[r²SCAN] rhombohedral BTO, temperature: 300, grain: 20: largest eigenvalue of κ_lat (r2SCAN, phonon BTE, T = 300 K) = 7.32 W m⁻¹ K⁻¹, lowest principal lattice thermal conductivity at room temperature from the phonon Boltzmann equation with r2SCAN force constants = 7.22 W m⁻¹ K⁻¹, max-to-min anisotropy ratio of the phonon thermal conductivity at room temperature from r²SCAN BTE calculations = 1.01, isotope-pure κph at room temperature, averaged over directions (BTE, r2SCAN) = 7.32 W m⁻¹ K⁻¹, r2SCAN BTE mode-averaged phonon linewidth normalized by frequency at room temperature = 2.5 %, r2SCAN BTE coherent share of κ_lat at room temperature = 5 %
[r²SCAN] delafossite LaCuO2, temperature: 300, grain: 20: largest eigenvalue of κ_lat (r2SCAN, phonon BTE, T = 300 K) = 20.90 W m⁻¹ K⁻¹, isotope-pure κph at room temperature, averaged over directions (BTE, r2SCAN) = 15.46 W m⁻¹ K⁻¹, r2SCAN BTE 4ph share of heat-carrying phonon scattering at room temperature = 17 %, phonon mean free path at 50% cumulative lattice thermal conductivity at room temperature (BTE, r2SCAN) = 187.7 nm
[r²SCAN] Ca2Mg2WSb2O12 [No. 12], temperature: 300: largest eigenvalue of κ_lat (r2SCAN, phonon BTE, T = 300 K) = 8.50 W m⁻¹ K⁻¹, minimum over directions of the r2SCAN lattice thermal conductivity (LTC) at room temperature = 3.00 W m⁻¹ K⁻¹, r2SCAN anisotropy ratio (max/min) of the lattice thermal conductivity κL at room temperature = 2.8, isotope-pure κph at room temperature, averaged over directions (BTE, r2SCAN) = 6.17 W m⁻¹ K⁻¹, mode-averaged phonon linewidth normalized by frequency at room temperature with the r2SCAN meta-GGA = 1.9 %, r2SCAN BTE coherent share of κ_lat at room temperature = 7 %
[r2SCAN+rVV10] Hg3Se2Br2 [No. 199], temperature: 300: largest eigenvalue of κ_lat (r2SCAN, phonon BTE, T = 300 K) = 0.47 W m⁻¹ K⁻¹, lowest principal lattice thermal conductivity at room temperature from the phonon Boltzmann equation with r2SCAN force constants = 0.47 W m⁻¹ K⁻¹, max-to-min anisotropy ratio of the phonon thermal conductivity at room temperature from r²SCAN BTE calculations = 1.00, isotope-pure κph at room temperature, averaged over directions (BTE, r2SCAN) = 0.47 W m⁻¹ K⁻¹, r2SCAN+vdW average phonon linewidth-to-frequency ratio at room temperature = 5.7 %, wave-like tunneling fraction of the lattice thermal conductivity at room temperature from r2SCAN with van der Waals corrections = 22 %
[r²SCAN] La2AgSBr5 [Pm], temperature: 300: largest eigenvalue of κ_lat (r2SCAN, phonon BTE, T = 300 K) = 0.85 W m⁻¹ K⁻¹, isotope-pure κph at room temperature, averaged over directions (BTE, r2SCAN) = 0.70 W m⁻¹ K⁻¹, r2SCAN BTE 4ph share of heat-carrying phonon scattering at room temperature = 19 %, phonon mean free path at 50% cumulative lattice thermal conductivity at room temperature (BTE, r2SCAN) = 7.1 nm
[r²SCAN] Zn2Pt3O8 [P63mc], temperature: 300: largest eigenvalue of κ_lat (r2SCAN, phonon BTE, T = 300 K) = 21.99 W m⁻¹ K⁻¹, isotope-pure κph at room temperature, averaged over directions (BTE, r2SCAN) = 17.36 W m⁻¹ K⁻¹, r2SCAN BTE 4ph share of heat-carrying phonon scattering at room temperature = 6 %, phonon mean free path at 50% cumulative lattice thermal conductivity at room temperature (BTE, r2SCAN) = 103.9 nm
[r²SCAN] delafossite YCuO2 [No. 166], temperature: 300, grain: 20: largest eigenvalue of κ_lat (r2SCAN, phonon BTE, T = 300 K) = 23.22 W m⁻¹ K⁻¹, isotope-pure κph at room temperature, averaged over directions (BTE, r2SCAN) = 20.12 W m⁻¹ K⁻¹, r2SCAN BTE 4ph share of heat-carrying phonon scattering at room temperature = 17 %, phonon mean free path at 50% cumulative lattice thermal conductivity at room temperature (BTE, r2SCAN) = 130.4 nm
[r²SCAN] Cs2NaPO4 [No. 11], temperature: 300: largest eigenvalue of κ_lat (r2SCAN, phonon BTE, T = 300 K) = 1.10 W m⁻¹ K⁻¹, lowest principal lattice thermal conductivity at room temperature from the phonon Boltzmann equation with r2SCAN force constants = 0.87 W m⁻¹ K⁻¹, max-to-min anisotropy ratio of the phonon thermal conductivity at room temperature from r²SCAN BTE calculations = 1.28, isotope-pure κph at room temperature, averaged over directions (BTE, r2SCAN) = 1.01 W m⁻¹ K⁻¹, r2SCAN BTE mode-averaged phonon linewidth normalized by frequency at room temperature = 5.0 %, r2SCAN BTE coherent share of κ_lat at room temperature = 18 %